1. Ba3HfTi2O9 (#99): GGA-PBE volume 13.7 Å³ per atom